Calculated properties

compound & space group & system & theory & remark & result \\
\hline
aqueous [Ba(C5H7O2)(H2O)7]⁺ & - & distorted capped square antiprismatic, singlet, ligand bound by 2 carbonyl O; ligand, in any protonation state: acetylacetonate & ωB97M-V/SMD//B3LYP-D4 with no outer waters & - & Ba charge in Knizia's intrinsic atomic orbital scheme 1.82 e; intrinsic atomic orbital charge on the acetylacetonate ligand -0.88 e; IAO charge per coordinated H2O (avg.) 0.01 e; most positive H atomic charge (IAO) 0.424 e \\
amorphous mixed oxide of indium, gallium and zinc in the atomic proportions 2:3:1 & - & In atom (neighbours O at 2.05, 2.10, 2.12, 2.13 and 2.21 Å; nearest metal Ga at 3.04 Å; 4.11 Å from the defect) at an O vacancy (charge +1; the missing O was bonded to 1 In and 2 Ga; nearest metals Ga at 1.8 Å, In at 2.0 Å, Ga at 2.2 Å, Zn at 3.0 Å and In at 3.2 Å) & LAK on r2SCAN geometries & a learned potential made the glass; this form is never the stable one in HSE06 & s-projected atomic spin population (PAW sphere) 0.002 electrons; p contribution to the atom's net spin in its projector augmented-wave (PAW) sphere 0.002 electrons; d-projected spin population within the atomic PAW sphere 0.001 electrons \\
CdI2-type hafnium disulfide & - & Au$_\text{Hf}$ & r2SCAN+rVV10 & - & Q$_{Bader}$(Au), q = +1 0.54 e; Q$_{Bader}$(Au), q = 0 0.50 e; Q$_{Bader}$(Au), q = -1 0.43 e; Q$_{Bader}$(Au), q = -3 0.07 e \\
Si(110) covered with hydrogen except at the reacting site & - & band of the twist of BH2 bonded to two Ge (mixed with the wag of H bonded to B and Ge; one mode per cell) at the reacting site after the step B2H6(g) → BH3* + BH3(g) (at two bonded surface atoms (bare Ge and bare Ge)), 1.3 nm² surface cell & DFT (PBEsol) & not checked against measurements; the product may have lower forms; rough, from few k-points & in-plane IR intensity per cell (x + y) 58 km/mol \\
amorphous Ga-Zn mixed oxide with a molar Ga-to-Zn ratio of 2:1 & - & O atom (bonded to 2 Ga and 2 Zn; 2.87 Å from the defect) at an O vacancy (charge +2; the missing O was bonded to 3 Ga; nearest metals Ga at 2.3 Å, Ga at 2.4 Å, Ga at 2.7 Å, Zn at 2.9 Å and Ga at 3.1 Å) & HSE06 on r2SCAN geometries & such values missed their lab check; a learned potential made the glass; includes a lasting rearrangement of the glass & ¹⁷O QCC (C_Q) 2.88 MHz \\
fluorinated ($\bar{1}$11) face of monoclinic-phase HfO$_{2}$ carrying 18.3 fluorine atoms per square nanometer & - & surface Hf atom (bonded to 3 O, 4 F and H; 2.2 Å below the adsorbate-free surface's top heavy atom) beside intact adsorbed ZnEt2, areal coverage of 0.76 per square nanometer & r2SCAN ΔSCF on r2SCAN+rVV10 geometries & its lab check passed, but had no case like this; the surface is metastable, as it has a lower form; its calibration, in a metal, may not carry over; a bond of the surface opens; less sure, as electrons probably drifted into a level that the hole pulls down; less sure for a transition metal in a compound & Hf 4f7/2 BE (vs. E$_{vac}$ of the adsorbate-free surface, one-point calibration to experiment) 24.45 eV \\
gaseous Se(NCO)2 & - & name: bis(isocyanato)selenium & G0W0@ωB97X-D3(BJ)//ωB97X-D3(BJ) & not checked against measurements & vertical ionization energy from occupied level 12 (counted from the HOMO, degenerate levels as one) 23.9 eV; vertical ionization energy from occupied level 13 (counted from the HOMO, degenerate levels as one) 29.3 eV; vertical ionization energy from occupied level 14 (counted from the HOMO, degenerate levels as one) 30.1 eV; vertical ionization energy from occupied level 15 (counted from the HOMO, degenerate levels as one) 34.8 eV \\
Si3Ge (P-4m2) with O on 6.25% of the Ge sites (7.5×10²⁰ cm⁻³) & - & ordered alloy, periodic array of neutral dopants, at the undoped r2SCAN lattice, site symmetry mm2, no spin-orbit coupling & LAK on r2SCAN geometries & not checked against measurements & conduction band velocity normalized to the undoped band's at the level one electron per dopant would reach (corrected for the dopant array's band folding) 0.87; Bloch spectral weight of the unfolded CB where E$_{F}$ would lie if each dopant donated one electron 78 %; O contribution to the conduction band at the energy reached by filling it with one electron per dopant 1.8 %; host CB weight on the substitution site before doping (at E$_{F}$ for one electron per dopant) 1.6 % \\
amorphous In-Ga mixed oxide with a molar In-to-Ga ratio of 1:1 & - & O atom (bonded to 3 In; 2.95 Å from the defect) at interstitial H (charge -1; as H on metal; nearest metals Ga at 1.8 Å, In at 1.9 Å, In at 3.0 Å, In at 3.6 Å and In at 3.7 Å) & r2SCAN meta-GGA & such values missed their lab check; a learned potential made the glass; usually not the lowest form at this charge; includes a lasting rearrangement of the glass & ¹⁷O QCC (C_Q) -3.91 MHz; quadrupolar asymmetry 0.86 \\
bare Pt(111) surface & - & ordered monolayer of the sulfonic acid C8H18O3S (R-SO3H → RSO3* + ½ H2, R = octyl), surface density 4.28 molecules per nm², 2 in each cell & r2SCAN+rVV10 on rev-vdW-DF2 geometries & not checked against measurements; includes a rearrangement of the surface & ΔE$_{rxn}$ per molecule (vs uncoated surface + gas, negative if favourable) -1.36 eV \\
cubic SrTiO$_{3}$ (Pm-3m) doped with Ce on 3.7% of the Ti sites (6.2×10²⁰ cm⁻³) & - & non-SOC calculation, ordered array of neutral impurities, host at its undoped r2SCAN lattice constants & TASK on r2SCAN geometries & not checked against measurements; forms that distort the whole host were lower & conduction band edge shift ΔE$_{c}$ on doping (lowest split level) 0.033 eV; unfolding weight of the lowest-energy CBM sublevel 81 %; energy shift on doping of the second-lowest component of the split conduction band minimum 0.323 eV; Bloch spectral weight of the next-to-lowest level of the split CB edge 17 % \\
hydroxylated α-Al2O3(0001), with 15.3 bridging OH per nm² & - & Br atom (in AlBr2; bonded to Al; accepting an H bond from O; one of 2 alike) of the adsorbed product of the step O-H* + AlBr3 → O-AlBr2* + HBr, coverage 0.73 per nm² & HSE06 ΔSCF on r2SCAN+rVV10 geometries & its lab check passed, but had no case like this; the product may have lower forms & Br 3d5/2 BE (vs. E$_{vac}$ of the adsorbate-free surface, one-point calibration to experiment) 72.51 eV \\
2H-WS2 & P63/mmc & Ta on W's site next to interstitial H, 2H polytype, at the measured lattice, charge 0, C2v symmetry, local vibrational mode: the 2nd highest of 4 & r2SCAN meta-GGA & - & Δω$_{harm}$ (H→D at the defect) -465.7 cm⁻¹; ratio of harmonic wavenumbers before and after replacing the H atom in the defect with deuterium 1.411 \\
amorphous In-Ga-Zn oxide (In:Ga:Zn = 2:1:1) & - & Ga atom (neighbours O at 1.80, 1.83, 1.86 and 1.87 Å; nearest metal Zn at 3.13 Å; 2.27 Å from the defect) at interstitial H (charge +1; as a hydroxyl; nearest metals Ga at 2.3 Å, In at 2.6 Å, In at 2.8 Å, Ga at 3.1 Å and In at 3.2 Å) & r2SCAN ΔSCF & not checked against measurements; a learned potential made the glass; includes a lasting rearrangement of the glass; without the cell's charged background, about 0.2 eV higher per unit of positive charge & Ga 2p BE shift vs. mean Ga BE of the defect-free film -0.05 eV \\
CH$_{3}$CH(CH$_{3}$)OH* on tmm-precovered Ru(0001) (2.9 tmm/nm²) & - & 1.02 nm² cell, tmm: trimethylenemethane & rev-vdW-DF2 & this method missed its lab check on clean surfaces & adsorption energy ΔE$_{ads}$ (exothermic negative) -0.34 eV \\
α-cristobalite SiO$_{2}$(101) surface with 2.4 trimethylsiloxy and 2.4 OH groups per nm² & - & band of the bend of OH bonded to Si (mixed with the rock of CH3 bonded to Si; 2 modes per cell) at the reacting site before the step O-H* + HfCl4 → O-HfCl3* + HCl, 1.6 nm² surface cell & r2SCAN+rVV10 & such values missed their lab check in r2SCAN+rVV10; one of several forms of this termination & ν̃_harm of the band's lowest-wavenumber component 862 cm⁻¹; highest harmonic normal-mode frequency within the band 867 cm⁻¹ \\
amorphous In-Ga mixed oxide with a molar In-to-Ga ratio of 2:1 & - & O atom (bonded to 3 In and 1 Ga; 3.02 Å from the defect) at interstitial H (charge -1; as a hydroxyl; nearest metals In at 2.4 Å, In at 2.5 Å, In at 2.5 Å, In at 2.9 Å and Ga at 3.2 Å) & HSE06 on r2SCAN geometries & such values missed their lab check; a learned potential made the glass; it may ionize in a larger cell; metals trap two of the electrons, and in HSE06 such forms are almost never as stable as charge +1; includes a lasting rearrangement of the glass & ¹⁷O QCC (C_Q) -2.52 MHz \\
amorphous mixed oxide of indium, gallium and zinc in the atomic proportions 5:1:6 & - & O atom (bonded to 1 Ga and 2 Zn at 1.84 to 2.03 Å), quenched sample no. 7, free of defects & r2SCAN with semicore states & such values missed their lab check; a learned potential made the glass & ¹⁷O QCC (C_Q) 2.45 MHz \\
Rh(111) clean surface & - & reaction RuCp2 → Ru(C5H5)* + C5H5* (dissociative adsorption), 0.99 nm² supercell & rev-vdW-DF2//r2SCAN+rVV10 & r2SCAN+rVV10 missed its lab check on barriers; a barrierless path may exist; a higher saddle may lie on the way; a lower path may exist; crowded by its periodic images; its electronic state is in doubt; r2SCAN+rVV10's magnetism here may be an artefact; the saddle covers only a later part of the step; the saddle covers only part of the step; the saddle may be that of another motion & backward reaction barrier 0.89 eV \\
breaking of the aluminum-oxygen (Al-O) bond of the Al$_{2}$O$_{3}$ model cluster Al(OH)$_{2}$(H$_{2}$O)-OAl(OH)$_{2}$(H$_{2}$O) by ethanedioic acid in water & - & 3 additional explicit water molecules, 1 M etchant, pathway in which the metal first binds the incoming group & ωB97M-V/SMD//B3LYP-D4 & this method missed its lab check; includes the metal's uptake of water; the metal may hold too few waters; forms with a further bridge, which can be much lower, were left out & electronic energy ΔE of the product complex referenced to the free reactants -177.4 kJ/mol \\
the aqueous cleavage of the Ga-N bond of GaCl2(H2O)-NHGa(OH)2(H2O) (a cluster model of GaN) by acid hydrolysis with H3O⁺ & - & 3 further explicit waters, etchant at 1 mol/L, hydrolysis & r2SCAN-D4/SMD//B3LYP-D4 & this method missed its lab check; the metal has fewer neighbors than in many solids, so may react far more easily than its film; the metal may hold too few waters; ωB97M-V's barriers on metals are below measured ones; forms with a further bridge, which can be much lower, were left out & activation free energy at 25 °C (largest rise from the reactants or any earlier minimum) 70.4 kJ/mol; lg(k/s⁻¹) per bond from Eyring theory at 25 °C and c(etchant) = 1 mol/L 0.5 \\
low-density amorphous InGaZnO$_{4}$ (5.24 g/cm³) & - & Ga atom (neighbours O at 1.81, 1.83, 1.85 and 1.88 Å; nearest metal Ga at 3.15 Å; 4.76 Å from the defect) at an O vacancy holding one H (charge 0; as H on metal; the missing O was bonded to 2 Ga and 1 Zn; nearest metals Zn at 1.6 Å, Ga at 1.9 Å, Ga at 2.7 Å, Zn at 2.8 Å and Zn at 3.6 Å) & r2SCAN meta-GGA & a learned potential made the glass; this form is never the stable one in HSE06 & s-projected atomic spin population (PAW sphere) 0.003 electrons; p contribution to the atom's net spin in its projector augmented-wave (PAW) sphere 0.003 electrons; d-projected spin population within the atomic PAW sphere 0.002 electrons \\
2H-aluminum nitride & - & (Ga$_\text{Al}$–Ge$_\text{Al}$) defect complex, charge 0, spin 1/2, about Cs symmetry, nucleus: Al with 4 N at 1.89 to 1.91 Å, 2.93 Å from the atom with the most spin, mean of 2 alike & HSE06 hybrid DFT & this charge is never the stable one; the isotropic part lacks core polarization & ²⁷Al principal hyperfine constant A$_{ii}$ (smallest in magnitude) -7.03 MHz; intermediate-magnitude principal value of the ²⁷Al hyperfine tensor -11.9 MHz; ²⁷Al principal hyperfine constant A$_{ii}$ (largest in magnitude) -12.0 MHz \\
monoclinic gallium oxide & - & (Ge$_\text{Ga}$–Mg$_\text{Ga}$) defect complex, charge +1, spin 1/2, on the Ga site with 4 O at a mean 1.84 Å and the Ga site with 6 O at a mean 2.00 Å, about C1 symmetry, nucleus: Ga with 4 O at 1.82 to 1.90 Å, 1.9 Å from the atom with the most spin, the higher in isotropic coupling's size of 2 such & PBEsol on HSE06 geometries & the isotropic part lacks core polarization & gallium-69 contact hyperfine constant -46.9 MHz; b(⁶⁹Ga) (axial hf term, A∥ = a + 2b) -1.13 MHz \\
diamond-cubic germanium & Fd$\bar{3}$m & (Bi$_\text{Ge}$–S$_\text{Ge}$) defect complex, at the measured lattice, charge -1, Cs symmetry, local vibrational mode: the 2nd highest of 2 & r2SCAN meta-GGA & less sure, as it changed much with one k-point & isotopic shift of the harmonic frequency on replacing the defect's ³²S with ³⁴S -0.9 cm⁻¹ \\
Cl_O in the TiN(001)/a-ZrO$_{2}$/TiN(001) stack with 5.2 excess O per nm² & - & distance to the outermost electrode plane 2.1 Å, interface 1, neighbours: 1 Ti, 2 Zr, sheet density 8.6×10¹³ cm⁻² & LAK & one site in one model; includes a wider rearrangement of the stack; not checked against measurements & E^f at E$_{F}$ of the metal electrode, vs. Cl$_{2}$ and O$_{2}$ molecules 3.22 eV \\
hexagonal tantalum nitride & P$\bar{6}$2m & boron trapped by the tantalum vacancy, most stable of the inequivalent Ta sites, B next to 2 N, Ta vacancy formation counted, B source B$_{2}$H$_{6}$ → H$_{2}$, removed Ta referenced to pure Ta & r2SCAN+rVV10 on rescaled r2SCAN geometries & not checked against measurements & heat of solution without zero-point correction 4.36 eV; ZPE-corrected solution energy (ZPE from r2SCAN) 4.02 eV \\
cubic zinc-blende GaN with 12.5% of the cations substituted by Be and 12.5% by Ge & - & zero external stress, random alloy modelled by one Ga$_{36}$Be$_{6}$Ge$_{6}$N$_{48}$ SQS & HSE06 on r2SCAN+rVV10 geometries & this method missed its lab check & calculated band gap (counting any defect levels) 3.17 eV \\
[WO$_{2}$(H$_{3}$SiO$_{4}$)$_{2}$(OH)]⁻ anion in water & - & distorted trigonal bipyramidal, singlet, ligand bound by 2 O, protonated at O ×6; ligand, in any protonation state: silicate & ωB97M-V/SMD//B3LYP-D4 with no outer waters & - & highest occupied MO energy -10.717 eV; E$_{LUMO}$ (possibly a diffuse state) 0.532 eV; implicit solvation energy -317.5 kJ/mol; electric dipole moment with respect to the center of mass 10.63 D \\
the gas-phase protolysis Ga(C2H5)3 + CH3C(O)OH → Ga(CH3C(O)O)(C2H5)2 + C2H6 & - & - & r2SCAN-D4//ωB97X-D3(BJ) & - & enthalpy change from reactants to products at 298 K -176.2 kJ/mol \\
gas-phase reaction of SnCl2 with (CH3)2NNH2 giving Sn(CH3N(CH3)NH)Cl and HCl & - & - & collision-limit rate theory on PW6B95-D3(BJ)//ωB97X-D3(BJ) & the same calculation in ωB97M-V missed its lab check on rates; no saddle was found, and the real rate may be far lower & log10 k$_{∞}$ at 100 °C (upper limit, k$_{∞}$ in cm³ molecule⁻¹ s⁻¹) -21.5; log10 k$_{∞}$ at 200 °C (upper limit, k$_{∞}$ in cm³ molecule⁻¹ s⁻¹) -19.3; log10 k$_{∞}$ at 300 °C (upper limit, k$_{∞}$ in cm³ molecule⁻¹ s⁻¹) -17.8; log10 k$_{∞}$ at 400 °C (upper limit, k$_{∞}$ in cm³ molecule⁻¹ s⁻¹) -16.8 \\
interstitial H atom in amorphous InGaSnZnO of composition In:Ga:Sn:Zn = 2:1:1:2 & - & average for O sites with 1 In, 1 Ga and 1 Sn nearest neighbors & r2SCAN meta-GGA & a learned potential made the glass; not checked against measurements & E − ⟨E⟩ over O sites at q = +1 0.04 eV \\